Simulation summary

P substituting for C in Si7C in P-43m (1 in 4) was studied in r²SCAN (remark: doubtful), where its mean density of states in a window of roughly ±0.4 eV centred on EF equals 0.110 states/eV per atom.
Within GGA-PBE, Cu2 Hf1 Si4 Zr1 in No. 99 (remark: doubtful) is found to have a mean density of states in a window of roughly ±0.4 eV centred on EF of 0.349 states/eV per atom.